When Heusler LiPd₂Ga (Fm3̄m, #225) is calculated with DFT-r2SCAN, the density of states within about 0.2 eV of the Fermi level is 0.419 states/eV per atom and the mean Fermi velocity is 6.658 10⁵ m/s.

We ran DFT-PBEsol on a (111)-oriented slab of platinum (thickness ≈ 14 Å, Cu substituted for the outermost Pt) and found that its density of states within about 0.2 eV of the Fermi level is 1.163 states/eV per atom.

We ran DFT-PBE on the (112̄0) face of AuAlSn₂ (P3̄m1, #164) (6.8 Å thick layer) and found that its density of states within about 0.2 eV of the Fermi level is 0.480 states/eV per atom.

We ran DFT-PBE on the (010) face of CoPd₂Ni₃ (Amm2, #38) (3.7 Å thick layer) (remark: doubtful) and found that its density of states within about 0.2 eV of the Fermi level is 1.522 states/eV per atom.

We ran DFT-PBE on the (100) face of TiWNi₄ (C2/m, #12) (11.7 Å thick layer) and found that its density of states within about 0.2 eV of the Fermi level is 0.950 states/eV per atom.

We ran DFT-PBEsol on the (112̄0) face of MnCoNi (P3m1, #156) (4.9 Å thick layer) (remark: doubtful) and found that its density of states within about 0.2 eV of the Fermi level is 1.330 states/eV per atom, its spin polarisation near the Fermi level is -35.88 % and its largest spin moment on one atom is 3.094 μB.

When the (112̄0) face of GeBiTe₂ (R3̄m, #166) (6.2 Å thick layer) is calculated with DFT-PBEsol (remark: doubtful), the density of states within about 0.2 eV of the Fermi level is 0.541 states/eV per atom.

When the (10-11) surface of AuAg (R-3m) (5.0 Å film) is calculated with DFT-PBE, the density of states within about 0.2 eV of the Fermi level is 0.292 states/eV per atom.